Simulation summary

| crystal | system | functional | remark | segregation energy E_seg (zero: solute substituting in bulk TaN, negative: bound) [eV] |
|---|---|---|---|---|
| Al on the Ta site at the (11-22) twin boundary in WC-type TaN | substituted for Ta where the boundary is most open, one solute atom per 0.84 nm² of grain boundary | r2SCAN | not checked against measurements; the solute relaxes over 1 Å off that site | -1.52 |